DFT results

Ba2PtZn2 in C2/m, #12, Pd_Pt, 1 out of 6 by PET-OMat-S (machine-learned potential) → substitution energy E_sub 0.4 eV
MgNi4O8 in R-3m, #166, S_O (3-fold site), 1 out of 16 by r2SCAN (remark: not the ground state) → substitution energy E_sub 1.2 eV
CaSnO3 in R-3, Re substituting for Sn, 1 in 8 by r²SCAN+D3(BJ)-ATM → substitution energy E_sub 1.6 eV
BeZnTe2 in Cm, #8, Cu_Zn (site 2 of 2), 1 out of 8 by SevenNet-0+D3(BJ) (machine-learned potential) → substitution energy E_sub 0.8 eV
Ba2YSnO6 in Fm-3m, #225, S_O, 1 out of 18 by SevenNet-0 (machine-learned potential) → substitution energy E_sub 0.7 eV
Ga3Al3B2P8 in R3m, #160, N_P (site 1 of 8), 1 out of 24 by r2SCAN (remark: doubtful) → substitution energy E_sub 0.0 eV
CaIn5O8 in F-43m, Pb substituting for In (4-fold site), 1 in 20 by r²SCAN+SOC (remark: doubtful) → substitution energy E_sub 0.4 eV
Li2OsCl6 in R-3, #148, Ta_Os, 1 out of 4 by rVV10 → substitution energy E_sub -4.8 eV
Mg3Pt3Zn2 in P63/mcm, Hg substituting for Zn, 1 in 8 by LDA (remark: doubtful: it includes the strain energy of another functional's geometry) → substitution energy E_sub 0.8 eV
VAl2 in Fddd, #70, Ge_Al (next to 8 Al and 4 V), 1 out of 32 by optPBE-vdW (remark: doubtful: it includes the strain energy of another functional's geometry) → substitution energy E_sub 0.5 eV
calcium metasilicate-walstromite, Pb_Si (site 2 of 3), 1 out of 6 by AM05 (remark: doubtful: it includes the strain energy of another functional's geometry) → substitution energy E_sub 7.5 eV
barium zinc oxysulfide in P3m1, #156, Cl_O, 1 out of 9 by PBEsol (remark: doubtful: two programs disagree under PBEsol) → substitution energy E_sub 2.7 eV